Calculated properties

A C atom (in C2H5O; bonded to 3 H and C) of reacted EtOH (split into C2H5O (on Hf) and H (on O)) on clean (001) face of HfO2 in the monoclinic phase (coverage 0.95 per nm²) was studied in HSE06 ΔSCF on r2SCAN+rVV10 geometries (remark: its lab check passed, but had no case like this; the surface is metastable, as it has a lower form; other products may be lower), where its C 1s core ionization energy (relative to the vacuum level of the surface with no adsorbate, calibrated using one experimental peak) equals 290.29 eV.

Within PBE0-D3(BJ)//ωB97X-D3(BJ), the gas-phase dissociative ionization e⁻ + As(NMe2)2 → As(NMe2)⁺ + NMe2 + 2 e⁻ (remark: not checked against measurements) is found to have a thermochemical threshold at 0 K of 9.15 eV.

the Σ61 (11 1 0)[001] symmetric tilt grain boundary in bcc Ta was studied in LAK + Landauer transport (remark: the same calculation in r2SCAN missed its lab check), where its RA equals 0.344 fΩ m², its ⟨R⟩, average electron reflection probability equals 36.8 % and its ballistic Landauer conductance per unit area equals 1.071 ×10¹⁵ S/m².

H_i in a-In-Ga-Zn-O (In:Ga:Zn = 3:2:1) (charge -1, as a hydroxyl whose O is bonded to Ga at 2.10 Å, In at 2.14 Å, In at 2.33 Å, with the next O 2.31 Å from H) was studied in DFT (r2SCAN) (remark: a learned potential made the glass; this method's wavenumbers just missed their lab check), where its O-H stretching frequency in the harmonic approximation equals 3608 cm⁻¹, its d(O–H) equals 0.973 Å and its H Bader charge equals 0.60 e.

Within r2SCAN-D4//ωB97X-D3(BJ), the reactant complex (RC) for the ligand-exchange reaction TiF4 + Al(CH3)2Cl → TiClF3 + Al(CH3)2F in the gas phase (singlet) (remark: not checked against measurements) is found to have a relative enthalpy ΔH at 298 K (isolated reactants taken as zero) of -56.3 kJ/mol.

Within r2SCAN on HSE06 geometries, the indium–vacancy pair in diamond cubic Si (Fd-3m) (charge -2, spin 1/2, about C2h symmetry, nucleus: Si with 3 Si at 2.34 to 2.39 Å and 1 In at 2.83 Å, with the most spin, mean of 4 alike) is found to have a net spin within the atom's Voronoi cell of 0.149 electrons.

An In atom (neighbours O at 2.09, 2.10, 2.12, 2.17 and 2.50 Å; nearest metal In at 3.18 Å; 2.4 Å from the defect) at an O vacancy (charge +2; the missing O was bonded to 3 In and 1 Zn; nearest metals In at 2.1 Å, Zn at 2.2 Å, In at 2.4 Å, In at 2.9 Å and Ga at 3.0 Å) in amorphous InGaZnO4 was studied in r2SCAN ΔSCF (remark: not checked against measurements; a learned potential made the glass; without the cell's charged background, about 0.2 eV higher per unit of positive charge), where its In 3d core-level shift (CLS) from the mean In binding energy in the pristine film equals 0.48 eV.

Within rev-vdW-DF2//r2SCAN+rVV10, the reaction O-[C3H9Si]* + HfCl4 → O-HfCl3* + [C3H9Si]Cl at a full inhibitor layer of (dimethylamino)trimethylsilane (bound by SiMe3(NMe2) + H* → SiC3H9* + C2H7N; 3.4 per nm²) on amorphous TiO2 with 4.1 OH per nm² (1.46 nm² cell) (remark: not checked against measurements; includes a rearrangement of the surface; one patch of a glass that a learned potential made) is found to have a final-state energy with products adsorbed, relative to reactants at infinite separation of -0.98 eV.

Within PBEsol (partly with r2SCAN force constants) + T-matrix and Boltzmann transport, interstitial Al in diamond-cubic Ge (Fd-3m) (charge +1, no free-carrier scattering, 1e20 defects/cm³) (remark: the same calculation in r2SCAN missed its lab check on dopants that give free carriers; from a small supercell, whose images affect the defect strongly; the host's gap nearly or wholly closes in this functional) is found to have a κ_ph at T = 200 K of 51.5 W m⁻¹ K⁻¹, a κ_ph at T = 400 K of 27.0 W m⁻¹ K⁻¹ and a κ_ph at T = 600 K of 18.1 W m⁻¹ K⁻¹.

Within DFT (r2SCAN), interstitial H in amorphous In-Ga oxide (In:Ga = 3:1) (charge -1, as a hydroxyl whose O is bonded to In at 2.14 Å, In at 2.24 Å, with the next O 1.82 Å from H) (remark: a learned potential made the glass; this method's wavenumbers just missed their lab check) is found to have an O-H stretching frequency in the harmonic approximation of 3367 cm⁻¹, a d(O–H) of 0.982 Å and a H Bader charge of 0.59 e.

Within a collision-limit estimate on PBE0-D3(BJ), the gas-phase reaction AlMe2(Me-amd) → AlMe(Me-amd) + Me (Me-amd: N,N'-dimethylacetamidinato) (remark: not checked against measurements) is found to have a log10 k_∞ (s⁻¹), upper bound, 200 °C of -19.4, a log10 k_∞ (s⁻¹), upper bound, 300 °C of -12.7 and a log10 k_∞ (s⁻¹), upper bound, 400 °C of -8.1.

the third transition state in the aqueous cleavage of the Si-H bond of Si(OSiH3)3-H (a cluster model of silicon's native oxide) by H2F3⁻ (3 further explicit waters, etchant at 1 mol/L, associative path; at this point: Si-H breaks and 3 H transfers) was studied in B3LYP-D4/C-PCM, where its distance between the central Si and the leaving H equals 1.752 Å and its imaginary-mode frequency ν_i (magnitude) equals 541 cm⁻¹.

Within DFT (r2SCAN), polar orthorhombic (Pca21) ZrO2 with In on 6.25% of the cation sites and compensating vacancies on 1.56% of the O sites ((001) film at -2% biaxial strain, one quasi-random Zr30In2O63 cell, single domain, axis 1 the long one and 3 along the polarization as counted from fluorite) (remark: not checked against measurements; functionals disagree widely) is found to have a piezoelectric constant e33 of -0.53 C/m2.

Within transition-state theory on ωB97M-V//r2SCAN+rVV10, the reaction O-H* + Ru(tmm)(CO)3 → O-Ru(CO)3(tmm·H)* (Ru(tmm)(CO)3 = tricarbonyl(trimethylenemethane)ruthenium) at a full inhibitor layer of butylphosphonic acid (bound by BuPO3H2 + OH* → PC4H10O3* + H2O; 3.4 per nm²), less one molecule per cell, on amorphous SiO2 surface with an OH density of 4.1 nm⁻² (1.45 nm² cell, gas at 10 Pa) (remark: not checked against measurements; one patch of a glass that a learned potential made; the product can fall back, so it assumes a further step that takes 1 s; the slab has a lower form; with estimated vibrations) is found to have a log10 of the site-normalised net rate (s⁻¹) at 150 °C, parallel reactions not considered of -13.9, a log10 of the site-normalised net rate (s⁻¹) at 250 °C, parallel reactions not considered of -13.9 and a log10 of the site-normalised net rate (s⁻¹) at 350 °C, parallel reactions not considered of -14.0.

Within ωB97M-V/SMD//B3LYP-D4, the aqueous cleavage of the Si-Si bond of SiH-Si across the dimer of a nine-atom cage cut from Si(100) and capped with H (a cluster model of silicon) by OH⁻ (3 further explicit waters, etchant at 1 mol/L, an alternative to the lowest path found, direct path with no adduct) (remark: this method missed its lab check) is found to have an activation free energy at 25 °C (largest rise from the reactants or any earlier minimum) of 58.2 kJ/mol.

Within RPBE ΔSCF on r2SCAN+rVV10 geometries, a Mo atom (bonded to 2 O and 2 Cl, and to N of the surface) of intact adsorbed MoO2Cl2 on clean, distorted cubic TaN(100) surface (coverage 0.65 per nm²) (remark: its lab check passed, but had no case like this; the thin slab distorts; the surface is metastable, as it has a lower form; the slab is probably too thin, so it may be 0.4 eV off; its calibration, in a metal, may not carry over; less sure for a transition metal in a compound) is found to have a Mo 3d5/2 core-level binding energy (CLBE, Fermi-level reference, aligned to one measured peak) of 228.59 eV.

Within HSE06+D3(BJ)//r2SCAN+rVV10, a single Ru adatom on clean InP(110) (including any reaction with the surface) (remark: the same calculation in r2SCAN+rVV10 missed its lab check; an atom lies within the surface; it reacts with the surface, and a lower structure may well be missing) is found to have an adatom binding energy E_b, free-atom reference (positive = bound) of 3.72 eV.

Within ωB97M-V//ωB97X-D3(BJ), gaseous BF (name: boron monofluoride) is found to have an energy of the relaxed cation relative to the cation at the neutral geometry of -0.10 eV.

Within rev-vdW-DF2 on r2SCAN+rVV10 geometries, one Mo atom on free-standing monolayer 1H-WSe2 with one W vacancy (remark: not checked against measurements; a trap on the path costs more to leave; from below, a trap on the path costs more to leave; leaving the opening costs more) is found to have a through-layer migration barrier for an atom landing on the upper face, relative to its landing site of 0.03 eV and a ΔE‡ for upward passage through the sheet, relative to the landing site on the lower face of 0.02 eV.

the gas-phase dissociative electron attachment e⁻ + SbHMe → SbH⁻ + CH3 was studied in CCSD(T)//ωB97X-D3(BJ) (remark: not checked against measurements), where its thermochemical threshold at 0 K equals 0.92 eV.

Within r2SCAN+rVV10, the etch step *AlF + *NH + HF(g) → *AlF-F + *NH-H (HF splitting its H-F bond over AlF and NH) on AlN(10-10), with one F on each top Al and one H on each top N (0.93 nm² cell) (remark: not checked against measurements) is found to have an activation energy from the adsorbed state of 1.69 eV, a barrier height relative to the separated reactants of 1.12 eV and a reverse barrier of 0.27 eV.

N on O's site in amorphous In-Ga-Zn oxide (In:Ga:Zn = 4:1:1) (at an O site originally bonded to Ga at 1.98 Å, Zn at 2.05 Å, In at 2.11 Å, In at 2.21 Å) was studied in DD-PBE0 (remark: a learned potential made the glass; not checked against measurements, and a related check on crystals missed; a single hole may be bound too weakly; one site in one model; may include the glass's own relaxation), where its trap depth E_c − E_t (0/-1) equals 1.33 eV and its trap level E_t − E_v (0/-1) equals 1.71 eV.

Within CCSD(T)//ωB97X-D3(BJ), the formation of the SnClBr⁺/Cl⁻ ion pair in electron collisions with free SnCl2Br molecules (remark: not checked against measurements) is found to have a thermochemical threshold at 0 K of 8.05 eV.

the reaction SiBrCl* → SiBr* + Cl* on C49-TiSi2(021) was studied in non-spin-polarized r2SCAN+rVV10//rev-vdW-DF2 in VASP (remark: the same calculation in rev-vdW-DF2 missed its lab check; these minima needn't be the lowest), where its E_a,fwd (from the adjacent pre-TS minimum) equals 0.029 eV and its reverse reaction barrier, E_b,rev, from the minimum reached by downhill relaxation from the TS to the product side equals 1.289 eV.